Task: estimate the r²SCAN+rVV10 result for one Pt atom on suspended single-layer 1T-PtS₂ with a closest-spaced pair of V_S, one per face (at the transition state for passing through).
Answer: sheet distortion energy (E_dist) 3.21 eV

Task: estimate the rev-vdW-DF2 result for one Sb atom on suspended single-layer 1H-TaS₂ with one O substituting for S on the upper side (at the transition state for passing through).
Answer: sheet distortion energy (E_dist) 5.80 eV

Task: estimate the r²SCAN+rVV10 result for one Cs atom on free-standing monolayer 1H-MoS2 with a vacancy of one Mo and all its six S neighbours (at the transition state for passing through).
Answer: sheet distortion energy (E_dist) 0.16 eV

Task: estimate the r²SCAN+rVV10 result for In adatom on a free-standing 1H-MoTe₂ monolayer containing a single top-layer Te vacancy (at the transition state for passing through).
Answer: sheet distortion energy (E_dist) 4.94 eV

Q: What does r²SCAN+rVV10 give for one Ni atom on free-standing monolayer 1H-WSe2 with two neighbouring Se vacancies in the upper face (at the transition state for passing through)?
A: The sheet distortion energy (E_dist) is 4.06 eV.

Task: estimate the r²SCAN+rVV10 result for one W atom adsorbed on 2% biaxially tensile-strained free-standing monolayer h-BN with a single B vacancy (at the transition state for passing through).
Answer: sheet distortion energy (E_dist) 0.94 eV

Q: What does r²SCAN+rVV10 give for one Sr atom on free-standing monolayer h-BN with a four-atom hole (one N and its three neighbours) (at the transition state for passing through)?
A: The sheet distortion energy (E_dist) is 0.48 eV.

Task: estimate the r²SCAN+rVV10 result for single Cu atom on suspended 1H-MoS₂ monolayer with a 21.8° 5-7 tilt grain boundary having Mo-Mo bonds (at the transition state for passing through).
Answer: sheet distortion energy (E_dist) 1.08 eV

Q: What does r²SCAN+rVV10 give for one Co atom on suspended single-layer 1T-SnS₂ with a closest-spaced pair of V_S, one per face (at the transition state for passing through)?
A: The sheet distortion energy (E_dist) is 1.44 eV.

Task: estimate the r²SCAN+rVV10 result for single Na atom on freestanding pristine monolayer 1T-TiS₂ (at the transition state for passing through).
Answer: sheet distortion energy (E_dist) 3.20 eV

Q: What does r²SCAN+rVV10 give for single Rh atom on freestanding pristine monolayer 1T-PtS₂ (at the transition state for passing through)?
A: The sheet distortion energy (E_dist) is 5.75 eV.

Q: What does rev-vdW-DF2 give for one Au atom on defect-free freestanding single-layer 1H-TaS₂ (at the transition state for passing through)?
A: The sheet distortion energy (E_dist) is 5.10 eV.

Q: What does r²SCAN+rVV10 give for Al adatom on a free-standing 1H-MoS₂ monolayer with a nearest-neighbour S divacancy in the top layer (at the transition state for passing through)?
A: The sheet distortion energy (E_dist) is 4.86 eV.

Task: estimate the r²SCAN+rVV10 result for one Sb atom on free-standing pristine monolayer 1H-MoTe2 (at the transition state for passing through).
Answer: sheet distortion energy (E_dist) 4.77 eV

Q: What does r²SCAN+rVV10 give for single Pb atom on freestanding pristine monolayer 1T-HfS₂ (at the transition state for passing through)?
A: The sheet distortion energy (E_dist) is 4.65 eV.

Task: estimate the r²SCAN+rVV10 result for one Bi atom on free-standing monolayer GaSe with one Se vacancy in the upper face (at the transition state for passing through).
Answer: sheet distortion energy (E_dist) 5.05 eV

Task: estimate the r²SCAN+rVV10 result for Cu adatom on a free-standing 1H-MoSe₂ monolayer containing a single top-layer Se vacancy (at the transition state for passing through).
Answer: sheet distortion energy (E_dist) 2.54 eV

Task: estimate the r²SCAN+rVV10 result for free-standing monolayer h-BN with a four-atom hole (one N and its three neighbours) whose 6 rim atoms are O-substituted, plus one adsorbed Pt atom (at the transition state for passing through).
Answer: sheet distortion energy (E_dist) 0.03 eV

Task: estimate the r²SCAN+rVV10 result for Ir/1T-HfS₂ monolayer with one upper-face S monovacancy (one Ir atom, no substrate) (at the transition state for passing through).
Answer: sheet distortion energy (E_dist) 1.64 eV

Q: What does rev-vdW-DF2 give for one Sn atom on suspended single-layer 1H-TaS₂ with one O substituting for S on the upper side (at the transition state for passing through)?
A: The sheet distortion energy (E_dist) is 5.58 eV.

Task: estimate the r²SCAN+rVV10 result for one Ar atom on free-standing monolayer h-BN with a six-atom hole (one ring) whose 6 rim atoms each carry one H (at the transition state for passing through).
Answer: E_def(sheet) 0.91 eV and total spin moment M_s 0.00 Bohr magnetons

Task: estimate the r²SCAN+rVV10 result for one Ag atom on free-standing monolayer h-BN with a 21.8° tilt boundary of pentagons and heptagons, with B-B bonds (at the transition state for passing through).
Answer: sheet distortion energy (E_dist) 9.17 eV

Task: estimate the r²SCAN+rVV10 result for one Fe atom on free-standing monolayer 1T-TiS2 with one S vacancy in the upper face (at the transition state for passing through).
Answer: sheet distortion energy (E_dist) 2.69 eV

Q: What does r²SCAN+rVV10 give for one Mn atom on defect-free freestanding single-layer 1H-WSe₂ (at the transition state for passing through)?
A: The sheet distortion energy (E_dist) is 4.11 eV.

Q: What does r²SCAN+rVV10 give for one V atom on unsupported monolayer h-BN with one missing B atom (at the transition state for passing through)?
A: The sheet distortion energy (E_dist) is 0.84 eV.

Task: estimate the r²SCAN+rVV10 result for free-standing monolayer h-BN with a four-atom hole (one N and its three neighbours) whose 6 rim atoms are O-substituted, plus one adsorbed Sb atom (at the transition state for passing through).
Answer: sheet distortion energy (E_dist) 0.52 eV

Task: estimate the r²SCAN+rVV10 result for Rh (single atom) / free-standing pristine 1L InSe (at the transition state for passing through).
Answer: sheet distortion energy (E_dist) 1.03 eV

Task: estimate the r²SCAN+rVV10 result for one Ir atom on suspended single-layer 1T-PtS₂ with a closest-spaced pair of V_S, one per face (at the transition state for passing through).
Answer: sheet distortion energy (E_dist) 3.66 eV